* bare Cu(111), reaction Hf(NMe2)4 → Hf(NMe2)3* + NMe2* (Hf(NMe2)4 = tetrakis(dimethylamido)hafnium) at a full inhibitor layer of 3-hexyne (bound by hexyne → C6H9* + ½ H2; 2.7 per nm²), less one molecule per cell,, 1.48 nm² cell, gas at 10 Pa: transition-state theory on rev-vdW-DF2//r2SCAN+rVV10 (remark: not checked against measurements; an unconfirmed saddle; the inhibitors move aside, over an unknown barrier; with estimated vibrations) log10 of the rate constant of the reaction from the adsorbed state in s⁻¹ (250 °C) -8.2